Simulation summary

| Formula | Space group | System | Functional | Remark | Formation energy [eV] |
|---|---|---|---|---|---|
| PtS2O8 | C2/m, no. 12 | neutral O vacancy defect (Vac_O) (site 3 of 3), supercell size: 33 atoms, reference: pure elements | HSE06+D3(BJ) | doubtful: it includes the strain energy of another functional's geometry | 2.5 |
| WMo3S4Se4 | P-6m2, no. 187 | neutral Se antisite on the S site (Se_S) (site 2 of 2), supercell size: 36 atoms, reference: pure elements | rev-vdW-DF2 | - | 0.5 |
| Nb-Mn-Rh compound Nb6MnRh | Pm-3, no. 200 | neutral Rh vacancy defect (Vac_Rh), supercell size: 32 atoms, reference: pure elements | HSE06 hybrid DFT | doubtful: it includes the strain energy of another functional's geometry | 5.4 |
| K2LiSb | Cmcm | neutral Li vacancy, 32-atom cell, from the pure elements | optPBE-vdW | doubtful: it includes the strain energy of another functional's geometry | 1.4 |
| Ir3RhAl6 | P3m1 | neutral Rh-on-Al antisite (site 5 of 6), 30-atom cell, from the pure elements | DFT-LDA | doubtful: it includes the strain energy of another functional's geometry | 2.3 |
| Ta-Mo compound Ta3Mo | Pmma, no. 51 | neutral Ta vacancy defect (Vac_Ta) (site 1 of 3), supercell size: 32 atoms, chemical potential limit: Mo-rich | HSE06 hybrid DFT | doubtful: it includes the strain energy of another functional's geometry | 5.0 |
| Cd5ZnS2Se4 | Cm, no. 8 | neutral native S interstitial (S_i), supercell size: 36 atoms, reference: pure elements | PET-MAD-S 1.6 (machine-learned potential) | - | 1.0 |
| Ir-Al compound IrAl5 | I4/mcm, no. 140 | neutral native Al interstitial (Al_i), supercell size: 24 atoms, chemical potential limit: Ir-rich | PET-MAD-S 1.6 (machine-learned potential) | - | 2.5 |
| calcium bismuth oxide Ca4Bi6O13 | Amm2, no. 38 | neutral O vacancy defect (Vac_O) (site 1 of 5), supercell size: 46 atoms, reference: pure elements | HSE06 hybrid DFT | doubtful: it includes the strain energy of another functional's geometry | 2.0 |
| VSiC2 | P3m1, no. 156 | neutral native vanadium interstitial, supercell size: 48 atoms, reference: pure elements | r²SCAN+D3(BJ) | doubtful: it includes the strain energy of another functional's geometry | 0.8 |
| Zr-Pd-Ag compound Zr4PdAg | P4/mmm, no. 123 | neutral Zr vacancy defect (Vac_Zr) (13-fold site), supercell size: 24 atoms, reference: pure elements | PET-MAD-S 1.6 (machine-learned potential) | - | 2.8 |
| Cd4ZnS4Se | Cm, no. 8 | neutral S vacancy defect (Vac_S) (site 3 of 4), supercell size: 30 atoms, reference: pure elements | r²SCAN+D4 | - | 3.4 |
| InGaAl2P4 | R3m | neutral P vacancy (next to 1 Al and 3 In), 32-atom cell, from the pure elements | DFT-LDA | doubtful: it includes the strain energy of another functional's geometry | 2.5 |
| Ti6BP2 | P-62m, no. 189 | neutral Ti vacancy defect (Vac_Ti) (12-fold site), supercell size: 27 atoms, reference: pure elements | TM | doubtful: it includes the strain energy of another functional's geometry | 3.8 |
| Au-Cu-In-Sn compound Au2Cu3InSn6 | Cm, no. 8 | neutral Sn vacancy defect (Vac_Sn) (next to 4 Cu), supercell size: 36 atoms, reference: pure elements | DFT (PBEsol) | doubtful | 0.4 |
| lithium yttrium bismuth telluride Li2YBiTe4 | P2/m, no. 10 | neutral native Te interstitial (Te_i), supercell size: 32 atoms, reference: pure elements | r²SCAN+D3(BJ) | - | 1.9 |
| strontium iridium tin nitride Sr5IrSnN2 | P4/mmm, no. 123 | neutral Ir antisite on the Sn site (Ir_Sn), supercell size: 36 atoms, reference: pure elements | PET-OMat-S (machine-learned potential) | not the ground state | 2.8 |
| ScSi2TaO8 | I-4, no. 82 | neutral O vacancy defect (Vac_O) (site 2 of 2), supercell size: 24 atoms, reference: pure elements | MACE-MPA-0 (machine-learned potential) | - | 5.8 |
| calcium gold arsenide CaAuAs | P63mc, no. 186 | neutral As antisite on the Au site (As_Au), supercell size: 24 atoms, reference: pure elements | r2SCAN meta-GGA | doubtful: it includes the strain energy of another functional's geometry | 1.7 |
| Pt3TeS2Se3 | Cm, no. 8 | neutral S vacancy defect (Vac_S) (site 2 of 2), supercell size: 27 atoms, reference: pure elements | rev-vdW-DF2 | doubtful: it includes the strain energy of another functional's geometry | 1.7 |
| magnesium cobalt nickel carbide MgCoNi2C | P4/mmm, no. 123 | neutral Co antisite on the Mg site (Co_Mg), supercell size: 30 atoms, reference: pure elements | BEEF-vdW | doubtful: it includes the strain energy of another functional's geometry | 1.8 |
| Fe2PtNi | I4/mmm | neutral Ni vacancy, 32-atom cell, from the pure elements | DFT (PBEsol) | - | 2.1 |
| Ge5Si2 | Imma | neutral Ge vacancy (site 1 of 3), 28-atom cell, Si-rich | WC | doubtful: a label or description may not fit the structure that was computed | 2.2 |
| tantalum tungsten molybdenum sulfide TaWMo2S8 | Pm, no. 6 | neutral S vacancy defect (Vac_S) (site 4 of 8), supercell size: 24 atoms, reference: pure elements | optB88-vdW | doubtful: it includes the strain energy of another functional's geometry | 3.6 |
| Ba-Mg-Zn compound Ba3Mg4Zn4 | I-42m, no. 121 | neutral Zn vacancy defect (Vac_Zn), supercell size: 33 atoms, reference: pure elements | rev-vdW-DF2 | doubtful: it includes the strain energy of another functional's geometry | 0.4 |
| lutetium palladium silicide LuPd2Si2 | I4/mmm, no. 139 | neutral native Pd interstitial (Pd_i), supercell size: 25 atoms, reference: pure elements | vdW-DF-cx | doubtful: it includes the strain energy of another functional's geometry | 1.3 |
| Co-Al compound CoAl4 | I4/mmm, no. 139 | neutral Al antisite on the Co site (Al_Co), supercell size: 25 atoms, chemical potential limit: Co-rich | HSE06 hybrid DFT | doubtful: it includes the strain energy of another functional's geometry | 1.7 |
| lanthanum silver aluminum germanide La3AgAl3Ge2 | P31m, no. 157 | neutral Ge vacancy defect (Vac_Ge), supercell size: 27 atoms, reference: pure elements | HSE06 hybrid DFT | doubtful: it includes the strain energy of another functional's geometry | 1.9 |
| tungsten molybdenum nitride W3Mo5N4 | Pmm2, no. 25 | neutral W vacancy defect (Vac_W) (site 1 of 3), supercell size: 24 atoms, reference: pure elements | r²SCAN-L | doubtful: it includes the strain energy of another functional's geometry | 0.5 |
| potassium lithium zinc telluride KLiZnTe2 | I-4m2, no. 119 | neutral K vacancy defect (Vac_K), supercell size: 25 atoms, reference: pure elements | DFT-LDA | doubtful: it includes the strain energy of another functional's geometry | 3.1 |
| In4GaN5 | Imm2 | neutral H interstitial, 30-atom cell, from the pure elements | SevenNet-l3i5 (machine-learned potential) | - | 0.0 |
| MgY2Sn9 | P4/mmm | neutral Y vacancy, 24-atom cell, from the pure elements | DFT (PBEsol) | - | 2.2 |